DFT results

r2SCAN+D3(BJ) predicts that the (110) surface of CsCl-type CsBr [Pm-3m] (12.0 Å film) has a CBM depth below vacuum of 0.7 eV.

DFT-PBEsol predicts that ordered Sn0.5Ge0.25Si0.25(11-20) surface [R3m, No. 160] (4.3 Å thick hydrogen-passivated film) has a CBM depth below vacuum of 3.2 eV.

PBE+D3 predicts that a sheet of 2H β-gallium selenide (1-layer slab) has a CBM depth below vacuum of 3.8 eV. Experiment gives GaSe (phase not stated) an electron affinity of 3.35 eV.

DFT-HSE06 predicts that BAlP2(11-20) surface [R3m, No. 160] (3.5 Å thin film) has a CBM depth below vacuum of 3.8 eV.

DFT (LDA) predicts that the (100) surface of YZnAsO [P4/nmm] (5.9 Å film) has a CBM depth below vacuum of 3.1 eV.

r2SCAN+D3(BJ) predicts that ordered Sn0.5Si0.5O2(010) surface [Cmmm, No. 65] (12.9 Å thin film) has a CBM depth below vacuum of 5.6 eV.

HSE06@PBE predicts that polar orthorhombic zirconium dioxide(100) surface (10.5 Å thin film) (remark: doubtful: the cells may differ in a second way, such as a distortion that only some of them made, so their differences needn't come from the stated change) has a CBM depth below vacuum of 3.1 eV. As measured, ZrO2 (phase not stated) has an electron affinity of 2.5 eV.

DFT (LDA) predicts that a sheet of 1T-hafnium diselenide [P-3m1, No. 164] (2 ML) has a CBM depth below vacuum of 5.3 eV.